First-principles data

Calculations on H interstitial defect in a low-density amorphous InGaZnO4 network (5.24 g cm⁻³) (168-atom sample no. 4) with HISS (remark: a learned potential made the glass; the activation energy is too high, to judge by measurements; the highest saddle's energy is only estimated) yield a long-range migration barrier from the deepest site (charge +1) of 1.49 eV.
With HSE, we obtain for H at an interstitial site in a-In2O3 (180-atom sample no. 7) (remark: a learned potential made the glass; the activation energy is too high, to judge by measurements) a long-range migration barrier from the deepest site (charge +1) of 1.30 eV.
Calculations on H_i defect in amorphous In-Zn oxide, cation ratio In:Zn = 5:1 (174-atom sample no. 3) with HSE06 (relaxed in HSE06) (remark: a learned potential made the glass; the activation energy is too high, to judge by measurements; corrected for the glass's own relaxation) yield a long-range migration barrier from the deepest site (charge +1) of 1.22 eV.
With DD-PBE0, we obtain for V_O in a-In-Ga-Zn-O (In:Ga:Zn = 1:1:4) (mean over samples) (remark: a learned potential made the glass; not checked against measurements) a long-range migration barrier from the deepest site (charge +2) of 1.61 eV.